fluorinated wurtzite ZnO(0001), with 5.6 bridging F per nm², etch step *ZnF + HF(g) → *ZnF-F + H (on 1 O) (HF splitting its H-F bond), at a site with one O that starts bonded to Zn at 1.93, Zn at 1.93, Zn at 1.93 and Zn at 1.98 Å, 1.08 nm² cell by r2SCAN+rVV10 (remark: the polar slab has an unscreened field) => equilibrium length of the product's new Zn-F bond 2.12 Å